At the harmonic transition-state theory on rev-vdW-DF2 level, the reaction Ru(acac)2(CO)2* → Ru(CH3C(O)CHC(CH2)O)(acac)(CO)2* + H* on Ru(0001) precovered with 1.9 acac per nm² (1.59 nm² cell, acac: acetylacetonate) (remark: this method missed its lab check on clean surfaces' barriers; may be too fast, as any rise to the separated fragments isn't counted) shows a log10 of the forward rate constant in s⁻¹ (200 °C) of 11.3, a log10 of the forward rate constant in s⁻¹ (300 °C) of 11.6 and a log10 of the forward rate constant in s⁻¹ (400 °C) of 11.7. According to harmonic transition-state theory on r²SCAN+rVV10//rev-vdW-DF2, CH3CH2CH3* → CH3CH2CH2* + H* on Mo(321) (remark: the same calculation in rev-vdW-DF2 missed its lab check on barriers) has a log10 of the forward rate constant in s⁻¹ (200 °C) of 8.7, a log10 of the forward rate constant in s⁻¹ (300 °C) of 9.4, a log10 of the forward rate constant in s⁻¹ (400 °C) of 9.9, a log10 of the backward rate constant in s⁻¹ (300 °C, per site at unit coverages) of -0.2 and a log10 of the reaction probability per collision from the gas (300 °C) of -0.8.